{"formula": "FePt2Ni", "sg": "P4/mmm", "case": "Cu substituting for Fe, 1 in 8", "xc": "BEEF-vdW", "remark": "doubtful: it includes the strain energy of another functional's geometry", "substitutional energy [eV]": 0.17}
{"formula": "SnPbSb2O4Cl2", "sg": "Amm2", "xc": "DFT (PBEsol)", "static k value": 31.7}
{"formula": "K2SrZn2Se2S2", "sg": "Cm", "xc": "DFT (r2SCAN)", "atomic volume [Å3/atom]": 27.1}
{"formula": "LiFeO3", "sg": "P1", "case": "Mn incorporated on the Fe sublattice (site 2 of 2), site fraction 1/6", "xc": "DFT (PBEsol)", "remark": "not the ground state", "substitutional energy [eV]": -1.16}
{"formula": "YPdAs", "sg": "P6_3mc", "case": "(11-20)-oriented surface, 4.3 Å thin film", "xc": "DFT (r2SCAN)", "ionization potential [eV]": 4.54}
{"formula": "Sr5PtAg2", "sg": "P-1", "case": "Co substituting for Pt, 1 in 4", "xc": "GAM", "remark": "doubtful: it includes the strain energy of another functional's geometry", "substitutional energy [eV]": 3.54}
{"formula": "Fe2IrRh6", "sg": "C2/m", "case": "(001) surface, 12.9 Å film", "xc": "r2SCAN+rVV10", "average DOS within approximately ±0.2 eV of the Fermi level [states/eV per atom]": 1.179, "spin polarization near E_F [%]": 13.73, "largest atomic spin magnetic moment [Bohr magnetons]": 3.421}
{"formula": "Ba8Au2P2TeSeS2", "sg": "Pm", "xc": "DFT (PBEsol)", "atomic volume [Å3/atom]": 35.4}
{"formula": "LaYInGa", "sg": "F-43m", "xc": "optB86b-vdW", "average DOS within approximately ±0.2 eV of the Fermi level [states/eV per atom]": 0.557, "average band velocity magnitude at E_F [10⁵ m/s]": 4.285}
{"formula": "BaSr2AlO4F", "sg": "I4/mcm", "case": "In incorporated on the Sr sublattice, site fraction 1/8", "xc": "optB88-vdW", "net magnetic moment of the simulation cell (spin only) [Bohr magnetons]": 1, "largest atomic spin magnetic moment [Bohr magnetons]": 0.366}
{"formula": "ZrSn2S4Se2", "sg": "C2/m", "case": "sheet, 1 layer", "xc": "rVV10", "E_form [eV/atom]": -0.70}
{"formula": "CuWO4", "sg": "P2_1/c", "xc": "r2SCAN+D3(BJ)", "remark": "not the ground state", "calculated largest gap near E_F [eV]": 0.401, "calculated E_gap (HOMO-LUMO) [eV]": 0.401, "lab value": "CuWO4 (P-1): band gap = 2.25 eV"}
{"formula": "ordered InP0.875As0.125", "sg": "Pmmm", "case": "Ge incorporated on the In sublattice (site 1 of 4), site fraction 1/16", "xc": "hybrid DFT (HSE06)", "average DOS within approximately ±0.4 eV of the Fermi level [states/eV per atom]": 0.379}
{"formula": "Ag4Cu", "sg": "P4/nmm", "case": "(100)-oriented surface, 4.3 Å thin film", "xc": "hybrid DFT (HSE06)", "remark": "doubtful: the cell's symmetry or starting geometry may have kept it from a lower structure", "WF [eV]": 4.13}
{"formula": "LaCu4In", "sg": "F-43m", "case": "Y incorporated on the La sublattice, 12.5% Y substitution", "xc": "DFT (r2SCAN)", "calculated E_gap (HOMO-LUMO) [eV]": 0.000}
{"formula": "TlCdBr3", "sg": "Pnma", "case": "(010)-oriented surface, 8.2 Å thin film", "xc": "hybrid DFT (HSE06)", "remark": "doubtful: a label or description may not fit the structure that was computed", "calculated band-gap energy [eV]": 4.60}
{"formula": "tetragonal SrMoO4", "case": "vanadium incorporated on the Sr sublattice, site fraction 1/8", "xc": "BEEF-vdW", "remark": "doubtful", "calculated largest gap near E_F [eV]": 2.362}
{"formula": "Zr2TiAl", "sg": "Fm-3m", "case": "(110)-oriented surface, 7.2 Å thin film", "xc": "DFT-LDA", "WF [eV]": 4.33}
{"formula": "GaSe", "case": "2D sheet", "xc": "hybrid DFT (HSE06)", "EA [eV]": 3.47}
{"formula": "Hf2ZrS4Se2", "case": "neutral S vacancy (site 3 of 4) in a sheet, 27-atom cell", "xc": "DFT (PBEsol)", "remark": "doubtful", "net magnetic moment of the simulation cell (spin only) [Bohr magnetons]": 0.495, "largest atomic spin magnetic moment [Bohr magnetons]": 0.042}
{"formula": "ScVAu4", "sg": "P4/mmm", "case": "neutral Sc vacancy, 24-atom supercell, referenced to the pure elements", "xc": "DFT (r2SCAN)", "E_f [eV]": 3.44}
{"formula": "ordered ScP0.5As0.5", "sg": "P4/mmm", "xc": "AM05", "average DOS within approximately ±0.4 eV of the Fermi level [states/eV per atom]": 0.146}
{"formula": "Li2PdI6", "case": "Na incorporated on the Li sublattice in a sheet, site fraction 1/8", "xc": "DFT (r2SCAN)", "lattice parameter along the a axis [Å]": 7.183, "vertical height h between the lowest and highest atoms [Å]": 3.246, "average nearest-neighbor distance at the 6-coordinate dopant site [Å]": 3.093, "relative variation of the area per atom [%]": 1.640}
{"formula": "Hf4InC2As", "sg": "P-6m2", "case": "(11-20)-oriented surface, 5.0 Å thin film", "xc": "DFT-LDA", "average DOS within approximately ±0.2 eV of the Fermi level [states/eV per atom]": 0.607}